Computed values

Crystal  Symmetry  Case  Method  Remark  Result
pristine AlN(10-10)  -  recoil ejection of N from the surface, kick along the outward normal to the N atom, which has 4 N-Al bonds to the surface and lies 0.84 Å below the highest atom, 0.93 nm² cell at 0 K  DFT (r2SCAN)  on a coarse k-mesh that may miss the band edges  calculated band gap of the slab (before the kick) 3.16 eV
one S atom on free-standing pristine hexagonal bilayer SiO2  -  -  HSE06-D3(BJ) on r2SCAN+rVV10 geometries  r2SCAN+rVV10 missed the one such barrier measured; the atom probably desorbs more easily than it passes; partly strain, at r2SCAN+rVV10's lattice constant  barrier to pass through the sheet from where it lands 0.75 eV; barrier to pass through the sheet from its deepest site 0.71 eV
a-Al2O3 (7.2 OH/nm²)  -  surface Al atom (bonded to 5 O, and to O of the adsorbate; 1.9 Å below the adsorbate-free surface's top heavy atom) beside intact adsorbed HCOOH, coverage 0.90 per nm²  r2SCAN ΔSCF on r2SCAN+rVV10 geometries  one small patch, and a learned potential made the glass; the surface is metastable, as it has a lower form; at best metastable, as a reacted form is lower  core-level Al 2p3/2 binding-energy shift (relative to the substrate's own line) 0.91 eV; initial-state part of the Al 2p3/2 shift (relative to the substrate's own line) 0.75 eV; final-state (screening) part of the Al 2p3/2 shift (relative to the substrate's own line) 0.16 eV
the aqueous cleavage of the Si-O bond of SiF3-OSi(OH)3 (a cluster model of SiO2) by water  -  3 further explicit waters, in pure water, associative path  PBE0-D3(BJ)/SMD//B3LYP-D4  this method missed its lab check  Gibbs energy of the fourth transition state relative to the separated reactants (Si-O breaks, 25 °C) 28.9 kJ/mol; Gibbs energy of the product complex relative to the separated reactants (25 °C) 8.0 kJ/mol
neutral loss of CO on electron ionization of gaseous Rh(CO)(PH3) (products: Rh(PH3)⁺ + CO + 2 e⁻)  -  -  ωB97M-V//ωB97X-D3(BJ)  not checked against measurements  thermochemical threshold energy at 0 K 8.39 eV
gaseous Nb(O)Me2  -  name: dimethyloxoniobium  CCSD(T)//ωB97X-D3(BJ)  not checked against measurements  vertical ionization energy 7.55 eV; adiabatic ionization energy 7.33 eV; vertical electron affinity 0.92 eV
a-HfO2 (6.7 OH/nm²)  -  surface Hf atom (bonded to 6 O, and to O of the adsorbate; 3.2 Å below the adsorbate-free surface's top heavy atom) beside reacted MeSO3H (split into CH3O3S (on Hf) and H (on O)), coverage 0.84 per nm²  r2SCAN ΔSCF on r2SCAN+rVV10 geometries  its lab check passed, but had no case like this; one small patch, and a learned potential made the glass; other products may be lower; less sure for a transition metal in a compound  core-level Hf 4f7/2 binding-energy shift (relative to the substrate's own line) 0.34 eV; initial-state part of the Hf 4f7/2 shift (relative to the substrate's own line) 0.24 eV; final-state (screening) part of the Hf 4f7/2 shift (relative to the substrate's own line) 0.10 eV
the gas-phase reaction ZnMe(hfac) → ZnMe + hfac  -  hfac: hexafluoroacetylacetonato  a collision-limit estimate on ωB97M-V//PBE0-D3(BJ)  not checked against measurements  log10 of an upper bound on the high-pressure rate constant in s⁻¹ (200 °C) -28.4; log10 of an upper bound on the high-pressure rate constant in s⁻¹ (300 °C) -20.0; log10 of an upper bound on the high-pressure rate constant in s⁻¹ (400 °C) -14.2
Ir (iridium)  Fm-3m, no. 225  in biaxial tension in (100), equal strains in the plane, free along its normal  DFT (PBEsol)  past the first instability in r2SCAN  mean in-plane true stress (at 14% biaxial strain) -41.7 GPa
InF3(01-12) surface  -  ligand transfer F* + BCl3 → Cl* + BFCl2, which hands Cl to a top In atom (originally bonded to 6 F), 1.17 nm² cell  r2SCAN+rVV10  -  length of the new Cl-In bond in the product 2.55 Å
solid Zn2(C8H18NO)2(Et)2 (C8H18NO has SMILES CC(CC(C)(C)[O-])N(C)C)  -  molecular crystal, space group P-1, 1 formula unit per primitive cell  r2SCAN+rVV10//rev-vdW-DF2  the same calculation in rev-vdW-DF2 missed its lab check on differences between like compounds; melting and decomposition are ignored  log10 of the vapor pressure in Pa (25 °C) -7.0; log10 of the vapor pressure in Pa (125 °C) -0.7; log10 of the vapor pressure in Pa (175 °C) 1.4; log10 of the vapor pressure in Pa (225 °C) 3.0; sublimation temperature at a vapor pressure of 1 Torr 469 K
amorphous 1:3:2 indium-gallium-zinc oxide  -  O atom (bonded to 2 Ga and 1 Zn; 3.07 Å from the defect) at an O vacancy (charge 0; the missing O was bonded to 1 In and 3 Ga; nearest metals Ga at 1.4 Å, Ga at 1.5 Å, Ga at 2.4 Å, In at 2.4 Å and Ga at 3.2 Å)  DFT (r2SCAN)  such values missed their lab check; a learned potential made the glass; the sign means little, as η is near 1  quadrupole coupling C_Q of ¹⁷O -4.22 MHz; field-gradient asymmetry η 0.99
FeB-type hafnium monosilicide  -  -  DFT (PBEsol)  not checked against measurements  electron-phonon coupling constant λ 0.140; transport electron-phonon coupling constant λ_tr (along a) 0.140; transport electron-phonon coupling constant λ_tr (along b) 0.143; transport electron-phonon coupling constant λ_tr (along c) 0.137; logarithmic average phonon energy ω_log 20.5 meV
In-Ga-O in the amorphous phase (In:Ga at. ratio 1:1)  -  Ga atom (neighbours O at 1.82, 1.89 and 1.93 Å; H at 1.56 Å; nearest metal Ga at 2.88 Å; 1.56 Å from the defect) at an O vacancy holding one H (charge +1; as H on metal; the missing O was bonded to 2 In and 2 Ga; nearest metals In at 2.2 Å, Ga at 2.4 Å, Ga at 2.4 Å, In at 2.8 Å and Ga at 3.4 Å)  LAK on r2SCAN geometries  such values missed their lab check; a learned potential made the glass  quadrupole coupling C_Q of ⁷¹Ga 26.3 MHz; field-gradient asymmetry η 0.86
the aqueous equilibrium [NbO(OH)(H2O)4]²⁺ ⇌ [NbO(OH)2(H2O)3]⁺ + H⁺  -  -  ωB97M-V/SMD//B3LYP-D4 with 12 explicit outer waters  this method missed its lab check; the method's mean absolute error on like measurements is 1.6 log units  pKa at 25 °C -0.3; standard Gibbs energy of reaction at 25 °C -1.6 kJ/mol
tetragonal (P42/nmc) Hf0.75Zr0.25O2 with uncompensated vacancies on 3.12% of the O sites  -  stress-free, one quasi-random Hf24Zr8O62 cell  DFT-LDA  not checked against measurements  mean optical permittivity 5.84
Hf0.5Zr0.5O2 in the tetragonal P42/nmc structure with Er replacing 12.5% of the cations, charge-balanced by vacancies on 3.12% of the O sites  -  stress-free, one quasi-random Hf14Zr14Er4O62 cell  r2SCAN+rVV10  this method missed its lab check  energy relative to the polar Pca21 phase -13.3 meV per formula unit
alpha-quartz SiO2  P3221  Hg on Si's site, in its lowest form at each charge  DD-r2SCAN  a doubtful state; depends on the cell's size; not checked against measurements  lowest principal value of the elastic dipole (positive if it expands the crystal) (charge 0) -8.3 eV; middle principal value of the elastic dipole (positive if it expands the crystal) (charge 0) 12.1 eV; highest principal value of the elastic dipole (positive if it expands the crystal) (charge 0) 23.3 eV
freestanding ZrO2 membrane with (011) faces and 8 cation layers, derived from the polar oIII polymorph (Pca2_1)  -  polar axis c, with 2 H2O taken up on each face per 38 Å² cell  r2SCAN+rVV10  not checked against measurements; it may have no barrier to the lower form; only metastable  mean bond length in cation layer 7 (counted from the polarization's positive face) 2.136 Å; mean bond length in cation layer 8 (counted from the polarization's positive face) 2.134 Å
bare Cu(111)  -  reaction PhSH → SPh* + H* (by S-H scission; PhSH = benzenethiol), 0.88 nm² cell  optB88-vdW//r2SCAN+rVV10  not checked against measurements  reaction energy (from the separated reactants to the adsorbed products) -1.49 eV
amorphous 10:1:1 indium-gallium-zinc oxide  -  O atom (neighbours In at 2.08 Å (which has 4 O), Zn at 2.09 Å (5 O), In at 2.11 Å (5 O), In at 2.52 Å (6 O)), defect-free, quenched sample 3, 1 eV broadening, energy scale calibrated to ZnO's measured peak  LAK with a full core hole on r2SCAN geometries  such values missed their lab check; a learned potential made the glass  onset of the O K-edge absorption (where the cross-section reaches 0.25 Mb) 531.12 eV; centroid of the O K-edge absorption (over 528 to 548 eV) 538.18 eV; peak energy of the O K-edge absorption (1st of 4 peaks) 533.2 eV; peak energy of the O K-edge absorption (2nd of 4 peaks) 534.6 eV; peak energy of the O K-edge absorption (3rd of 4 peaks) 536.5 eV; peak energy of the O K-edge absorption (4th of 4 peaks) 543.6 eV
N(CH3)3 adsorbate on Ni-terminated δ-Ni2Si(100) (lattice axes b < a < c)  -  -  rev-vdW-DF2  -  shortest bond from adsorbate N to surface Ni 2.04 Å; C-N bond length within the adsorbate 1.48 Å
Mo2N (dimolybdenum nitride)  I4_1/amd, no. 141  vacancy-assisted Ti migration, on Mo's site, paired with a vacancy of Mo  DFT (r2SCAN)  not checked against measurements; the host's order may not be its lowest; the perfect host can distort, which makes this less sure; a lower path may be missing; activation energies built on it missed their lab check  migration barrier (within the (001) plane) 2.64 eV; upper bound on the migration barrier (in all three dimensions) 2.68 eV; top of the highest hop in which the guest moves (above the lowest guest-vacancy pair) 2.37 eV
pseudomorphic V/Al(100)  -  -  RPBE  the same calculation in r2SCAN+rVV10 missed its lab check on wetting  energy per atom to add monolayer 1 from the unstrained bulk metal (negative if it wets) 0.82 eV; energy per atom to add monolayer 2 from the unstrained bulk metal -0.10 eV; energy per atom to add monolayer 3 from the unstrained bulk metal 0.04 eV; change in surface energy from the first monolayer, against the bulk metal 1.59 J/m²; binding energy per atom of the first monolayer against free atoms (positive if bound) 4.01 eV; energy per atom to bury the first monolayer under the substrate's top layer -0.97 eV